Computed values

Calculations on tetragonal Mg₂WRh₃ in #123 with SOGGA yield a density of states within about 0.2 eV of the Fermi level of 0.618 states/eV per atom.
With DFT (r2SCAN), we obtain for Ta₂GaC MAX phase in #194 (+2.4% biaxial strain in the (0001) plane, other dimensions held) a density of states within about 0.2 eV of the Fermi level of 0.404 states/eV per atom, an energy relative to the unstrained cell of 22.28 meV/atom and a mean in-plane stress, positive in tension of 9.741 GPa.
With r²SCAN+SOC, we obtain for trigonal HfZrTiSe₆ in #149 (at 2 GPa) a density of states within about 0.2 eV of the Fermi level of 0.109 states/eV per atom.
Calculations on anti-CdI2-type Ti₂O in #164 (+1% uniaxial strain along [1-100]) with GFN1-xTB (tight binding) yield a density of states within about 0.2 eV of the Fermi level of 2.301 states/eV per atom, a mean Fermi velocity of 0.800 10⁵ m/s, an energy relative to the unstrained cell of 0.716 meV/atom and a uniaxial stress, positive in tension of 1.726 GPa.
With r²SCAN+SOC, we obtain for tetragonal TiNbSi₂As₂ in #99 a density of states within about 0.2 eV of the Fermi level of 0.294 states/eV per atom.
Calculations on tetragonal LaMn₂GeSi in #107 with PBEsol+SOC yield a density of states within about 0.2 eV of the Fermi level of 0.637 states/eV per atom, a largest spin moment on one atom of 1.897 μB and a largest orbital moment on one atom, in size of 0.027 μB.
With DFT (LDA), we obtain for tetragonal Mg₃Sc₄Ta in #123 a density of states within about 0.2 eV of the Fermi level of 1.208 states/eV per atom.
Calculations on trigonal Ru₃AlNi₂ in #156 with r²SCAN+rVV10 yield a density of states within about 0.2 eV of the Fermi level of 0.777 states/eV per atom.
Calculations on rhombohedral InTi₂C in #160 (on the lattice of MgTi2C) with HSE12 yield a density of states within about 0.2 eV of the Fermi level of 0.227 states/eV per atom and a mean Fermi velocity of 5.950 10⁵ m/s.
With DFT (PBEsol), we obtain for monoclinic ordered SrMgZnSi₁.₅Ge₀.₅ in #5 (on the lattice of Sr2Mg2Au2Si3Ge) a density of states within about 0.2 eV of the Fermi level of 0.321 states/eV per atom.
Calculations on YAg5 in F-43m with HISS yield a density of states within about 0.2 eV of the Fermi level of 0.471 states/eV per atom.
Calculations on WRh in Pmma with SCAN+rVV10 yield a density of states within about 0.2 eV of the Fermi level of 0.714 states/eV per atom and a mean Fermi velocity of 5.152 10⁵ m/s.
Calculations on hexagonal Sc₃AlC in #194 (on the lattice of Sc3AlO) with DFT (r2SCAN) yield a density of states within about 0.2 eV of the Fermi level of 0.323 states/eV per atom.
Calculations on hexagonal LaNiCuSi in #187 with rev-vdW-DF2 yield a density of states within about 0.2 eV of the Fermi level of 0.718 states/eV per atom.
Calculations on Ti6GaO in R-3 with DFT (PBEsol) yield a density of states within about 0.2 eV of the Fermi level of 0.931 states/eV per atom, a shear modulus (Hill average) of 64.49 GPa, a Young's modulus (Hill average) of 167.7 GPa, an elastic constant C11 of 230.8 GPa, an elastic constant C12 of 90.47 GPa and an elastic constant C13 of 89.87 GPa.
Calculations on tetragonal CaLaSe₂ in #123 with hybrid DFT (HSE06) yield a density of states within about 0.2 eV of the Fermi level of 0.265 states/eV per atom and a mean Fermi velocity of 8.582 10⁵ m/s.
With LDA (VWN), we obtain for tetragonal CuPd₃ in #139 a density of states within about 0.2 eV of the Fermi level of 1.361 states/eV per atom and a mean Fermi velocity of 2.437 10⁵ m/s.
With LAK, we obtain for AuCu in Pm-3m a density of states within about 0.2 eV of the Fermi level of 0.299 states/eV per atom.
Calculations on Zr4CN3 in R-3m with SCAN+rVV10 yield a density of states within about 0.2 eV of the Fermi level of 0.294 states/eV per atom.
With DFT (LDA), we obtain for fluorite-type CoSi2 in Fm-3m a density of states within about 0.2 eV of the Fermi level of 0.335 states/eV per atom, a mean Fermi velocity of 7.649 10⁵ m/s, a Drude plasma energy (mean over directions) of 6.563 eV and a resistivity times mean free path, ρλ (mean over directions) of 9.105 10⁻¹⁶ Ω m². When it is measured, the plasma energy is 5.8 eV (optical).
Calculations on tetragonal W₃Ge in #123 (on the lattice of V3Ge) with HISS yield a density of states within about 0.2 eV of the Fermi level of 0.375 states/eV per atom and a mean Fermi velocity of 7.861 10⁵ m/s.
Calculations on rhombohedral Zr₃N₂ in #166 (on the lattice of Ti3N2) with DFT (r2SCAN) yield a density of states within about 0.2 eV of the Fermi level of 0.304 states/eV per atom.
With rSCAN, we obtain for orthorhombic LaAuZn₂Ge in #44 a density of states within about 0.2 eV of the Fermi level of 0.331 states/eV per atom.
Calculations on TiWPtAl5 in Pmm2 with WC yield a density of states within about 0.2 eV of the Fermi level of 0.556 states/eV per atom.
With hybrid DFT (HSE06), we obtain for tetragonal Cd₄SnSe₅ in #139 a density of states within about 0.2 eV of the Fermi level of 0.085 states/eV per atom.
Calculations on tetragonal NbRhPtPd in #119 with hybrid DFT (HSE06) yield a density of states within about 0.2 eV of the Fermi level of 0.440 states/eV per atom and a mean Fermi velocity of 5.257 10⁵ m/s.
With MS-B86bl, we obtain for orthorhombic Ti₂HfN₃ in #71 (on the lattice of Ti2NbN3) a density of states within about 0.2 eV of the Fermi level of 0.387 states/eV per atom.
Calculations on tetragonal Mg₂Ni in #140 with N12-SX (remark: doubtful) yield a density of states within about 0.2 eV of the Fermi level of 0.209 states/eV per atom.
With DFT (PBEsol), we obtain for rhombohedral SrNiCuZn in #160 a density of states within about 0.2 eV of the Fermi level of 0.481 states/eV per atom, a mean Fermi velocity of 5.024 10⁵ m/s, a shear modulus (Hill average) of 28.33 GPa, a Young's modulus (Hill average) of 73.87 GPa, an elastic constant C11 of 145.9 GPa and an elastic constant C12 of 62.41 GPa.
With SCAN, we obtain for 1T-NbTe2 in P-3m1 (-1% uniaxial strain along [1-100]) a density of states within about 0.2 eV of the Fermi level of 0.632 states/eV per atom and a mean Fermi velocity of 4.590 10⁵ m/s.
With DFT (PBEsol), we obtain for hexagonal Sr₂Si₃Al in #187 (remark: doubtful) a density of states within about 0.2 eV of the Fermi level of 0.454 states/eV per atom.
Calculations on tetragonal Fr₂RhF₅ in #123 (-1% biaxial strain in the (001) plane) with DFT (LDA) yield a density of states within about 0.2 eV of the Fermi level of 0.823 states/eV per atom, a spin polarisation near the Fermi level of -35.25 % and a largest spin moment on one atom of 0.231 μB.